CdSe(0001)–NiSi2 interface | r²SCAN with HSE06 band edges (remark: this method failed a lab check: a barrier's change between two contacts on one III–V crystal; this method failed a lab check: a barrier's change between two nitrides or other such compounds on Si or Ge) | barrier height Φ_Bn: 0.0151 eV | barrier height Φ_Bp: 1.40 eV
rhombohedral CaSnF6(01-12)/cubic Xe(110), coincidence cell 3 | r²SCAN+rVV10 | work of separation per unit area: 0.173 J/m2 | closest atomic contact across the interface: 3.31 angstrom | interfacial dipole energy: 0.478 eV
413 MAX phase AlTi4N3(0001)/cubic Si(111) | r²SCAN+rVV10 | closest atomic contact across the interface: 2.48 angstrom | interfacial dipole energy: 0.466 eV
bcc Mo(110)/monoclinic Al2O3(100) stack, coincidence cell 2 | r²SCAN+rVV10 with HSE06 band edges (remark: this method failed a lab check: a barrier's change between two metals on one substrate) | barrier height Φ_Bn: 2.06 eV | barrier height Φ_Bp: 4.58 eV
rhombohedral Sb2Te2Se(0001)/trigonal Ac2O3(0001) heterojunction | r²SCAN+rVV10 with HSE06 band edges | valence band step from Ac2O3 to Sb2Te2Se: 1.22 eV | conduction band step from Ac2O3 to Sb2Te2Se: -3.45 eV
cubic Laves phase ScNi2(100)/cubic Cs2PbCl6(100) | r²SCAN+rVV10 | closest atomic contact across the interface: 2.26 angstrom | interfacial dipole energy: -0.560 eV
Ga(010)/Al2O3(0001) (corundum structure) | r²SCAN+rVV10 | interfacial separation: 2.23 angstrom
fluorite-type HgF2(100)/cubic Si(100), coincidence cell 3 | r²SCAN+rVV10 | closest atomic contact across the interface: 1.68 angstrom | interfacial dipole energy: 1.20 eV